Computed values

the Y-Rh-Ir compound YRh₂Ir (R-3m, No. 166) was studied in r2SCAN, where its Im ε_inter at ħω = 3 eV equals 18 and its Im ε_inter at ħω = 5 eV equals 7.7.
Within r²SCAN+U shifted to the HSE06 gap, magnesium cobalt fluoride (MgCoF₆) (R-3, No. 148) is found to have a direct optical absorption onset E_onset at 1 μm⁻¹ of 3.75 eV, a calculated absorption threshold measured from the band-gap energy of 0.07 eV, a direct optical absorption onset E_onset at 10 μm⁻¹ of 4.18 eV, a direct absorption coefficient at 589 nm of 0.00 per μm and a theoretical maximum power conversion efficiency of a 0.5 μm thick solar cell from direct absorption of 0.4 %.
Within r²SCAN + spin-orbit coupling, aluminum vanadium molybdenum oxide (AlVMoO₇) (Pnma, No. 62) is found to have an energy separation of the spin-split valence bands of 0.00 meV, an α (VB spin splitting) of 0.00 eV Å, a spin splitting Δ_CB of 0.00 meV and a conduction-band spin-splitting coefficient α of 0.00 eV Å.
the Fe-Pd-Pt compound FePd₂Pt (P4/mmm, No. 123) was studied in r2SCAN, where its electric field gradient V_zz at Fe equals 2.15 ×10²¹ V/m², its EFG asymmetry parameter η at the Fe site equals 0.00, its electric field gradient V_zz at Pd equals 2.88 ×10²¹ V/m², its EFG asymmetry parameter η at the Pd site equals 0.00, its absolute value of the nuclear quadrupole coupling constant of palladium equals 46.0 MHz and its highest zero-field quadrupole resonance frequency of the Pd nuclei equals 13.8 MHz.